Calculated properties

According to CCSD(T)//PBE0-D3(BJ), the gas-phase reaction [GaEt]2 → 2 GaEt has a ΔH_298K of dissociation of 44.4 kJ/mol.
According to r2SCAN, interstitial O in beta-Si3N4 [P63/m] (charge +1, C1 symmetry, local vibrational mode: the only one, mainly a stretch of N-O) has a harmonic wavenumber ν̃ of 1305 1/cm, a harmonic vibrational frequency with ¹⁸O substituted for ¹⁶O at the defect O atom of 1265 1/cm and a harmonic frequency ω with nitrogen-15 substituted for one nitrogen-14 atom at a distance of 1.32 Å from the defect's oxygen of 1288 1/cm.
At the RPBE//rev-vdW-DF2 level, the reaction BO* → B* + O* on Si-terminated tetragonal WSi2(112) (remark: not checked against measurements; an adsorbed atom has sunk below the surface; the surface itself rearranges) shows a reaction energy with each species adsorbed separately of 0.47 eV.
At the B3LYP-D4/C-PCM level, the intermediate in the aqueous cleavage of the Ge-O bond of GeH2(GeH3)-OH (a cluster model of germanium) by F⁻ (3 further explicit waters, etchant at 1 mol/L, associative path; at this point: adduct) shows a length of the Ge–O bond to the leaving group of 1.953 angstrom, a new Ge–F bond length of 2.181 angstrom and an angle of the new bond relative to the bond to the leaving group of 174 deg.
At the rev-vdW-DF2 level, the reaction AlBrCl2* → AlBrCl* + Cl* on Al-terminated Al3Ta(110) (remark: this method puts whole depositions too far uphill) shows a reaction energy with each species adsorbed separately of 0.45 eV.
According to CCSD(T)//ωB97X-D3(BJ), the AlH⁺ + SiH3 + 2e⁻ channel in electron ionization of gas-phase AlH(SiH3) (remark: not checked against measurements) has a thermochemical threshold at 0 K of 9.78 eV.
At the r²SCAN ΔSCF on r²SCAN+rVV10 geometries level, a C atom (in C2F3O2; bonded to 2 O and C) of reacted CF3COOH (split into C2F3O2 (on Al) and H (on O)) on amorphous Al2O3 with a surface OH density of 7.2 nm⁻² (adsorbate coverage of 0.90 per nm²) (remark: not checked against measurements; one small patch, and a learned potential made the glass; the surface is metastable, as it has a lower form; other products may be lower) shows an initial-state C 1s CLS vs. C with 2 O and one C as nearest neighbors in CF3COOH vapor of -0.39 eV.
According to PBEsol, Ga-doped polar orthorhombic Hf0.5Zr0.5O2 (Pca2₁) with Ga on 6.25% of cation sites and charge-compensating vacancies on 1.56% of O sites (fully relaxed at zero stress, one Hf15Zr15Ga2O63 special quasirandom structure, uniform switching path that exchanges the polar and spacer layers) (remark: the same calculation in r2SCAN+rVV10 missed its lab check; real films switch at far lower fields) has an intrinsic coercive field from the maximum slope of the switching path, forward of 8.0 MV/cm and an intrinsic coercive field from max. dE/dP along the path, backward switching of 6.5 MV/cm.
According to transition-state theory on ωB97M-V//r²SCAN+rVV10, the reaction SiMe3(NMe2) → SiMe3* + NMe2* (with further changes of bonds; SiMe3(NMe2) = (dimethylamino)trimethylsilane) on hydroxylated monoclinic HfO2(-111) surface with 2.3 terminal and 2.3 bridging OH groups per nm² (A = 1.31 nm², P = 10 Pa) (remark: r2SCAN+rVV10 missed its lab check on sticking probabilities; a lower path may exist; other bonds change too; with estimated vibrations) has a lg(r_net / s⁻¹) per site, competing pathways excluded, T = 150 °C of -3.3, a lg(r_net / s⁻¹) per site, competing pathways excluded, T = 250 °C of -3.3, a lg(r_net / s⁻¹) per site, competing pathways excluded, T = 350 °C of -3.2 and a lg(r_net / s⁻¹) per site, competing pathways excluded, T = 450 °C of -3.2.
According to r2SCAN, a Ga atom (bonded to 4 O; 3.15 Å from the defect) at an O vacancy holding two H (charge +2; as one H on metal and a hydroxyl; the missing O was bonded to 2 In, 1 Ga and 1 Zn; nearest metals Ga at 1.7 Å, Zn at 2.0 Å, In at 2.6 Å, In at 2.9 Å and Ga at 3.1 Å) in InGaZnO4 in a low-density amorphous state at 5.53 g/cm³ (remark: not checked against measurements; a learned potential made the glass; without the cell's charged background, about 0.2 eV higher per unit of positive charge; with the core hole its sign may differ) has an initial-state Ga 1s binding energy relative to the average for gallium in the defect-free film of 0.52 eV and a ΔE_B(Ga 1s, initial state) with respect to the same site in the defect-free cell of 0.19 eV.
According to LAK on r²SCAN geometries, an In atom (bonded to 5 O; to 4 O without the defect; 3.97 Å from the defect) at an O vacancy holding one H (charge +1; as H on metal; the missing O was bonded to 1 In and 2 Ga; nearest metals Ga at 2.1 Å, Ga at 2.5 Å, In at 3.1 Å, Ga at 3.2 Å and Ga at 3.6 Å) in amorphous In-Ga oxide (In:Ga = 2:1) (remark: such values missed their lab check, which had only other elements; a learned potential made the glass) has a ¹¹⁵In quadrupolar coupling constant C_Q of -338 MHz.
According to r²SCAN on HSE06 geometries, the point defect Si_{C} in 4H-SiC (4H, quasi-cubic C site, q = +1, S = 1/2, approx. C1 symmetry) has a sum of C atomic spin populations of 0.56 electrons and a sum of Si atomic spin populations of 0.43 electrons.
According to rev-vdW-DF2//r²SCAN+rVV10, the reaction O-H* + Ta(NMe2)5 → O-Ta(NMe2)4* + HNMe2 (Ta(NMe2)5 = pentakis(dimethylamido)tantalum) on amorphous SiO2 with a methylated surface, used as a model of SiOCH, having 2.8 Si-CH3 and 1.4 OH per square nanometer (supercell area of 1.45 nm²) (remark: not checked against measurements; one patch of a glass that a learned potential made; the slab may have a lower form) has a reaction energy before product desorption, relative to the separated reactants of -1.50 eV, a ΔE_r for non-interacting reactants going to non-interacting products of -1.30 eV and a product desorption energy of 0.19 eV.
At the harmonic transition-state theory on rev-vdW-DF2 level, O3* → O2* + O* on Ni(111) (remark: this method missed its lab check on barriers; a stray imaginary mode, so a lower structure may lie near; it probably has a faster way to split; no saddle, as the path falls straight to the products) shows a log10 k_f(200 °C) in s⁻¹ of 7.3, a log10 k_f(300 °C) in s⁻¹ of 8.2 and a log10 k_f(400 °C) in s⁻¹ of 8.8.
According to a collision-limit estimate on r²SCAN-D4//PBE0-D3(BJ), the gas-phase reaction [Mg(SMe)2]2 → 2 Mg(SMe)2 (remark: not checked against measurements) has a log10 of an upper bound on the high-pressure rate constant in s⁻¹ at 200 °C of -3.9, a log10 of an upper bound on the high-pressure rate constant in s⁻¹ at 300 °C of 0.1 and a log10 of an upper bound on the high-pressure rate constant in s⁻¹ at 400 °C of 3.0.
According to HSE06, N on C's site with added H near the interface of SiO2 on 4H-SiC(11-20) (2.4 Å into the 4H-SiC from interface 1) (remark: one site in one model; the passivant doesn't stay bonded at the defect; its depth differs with its charge; this method missed its lab check) has a thermodynamic charge-state transition energy (+2/0) measured from the valence band top of 4H-SiC of 0.43 eV.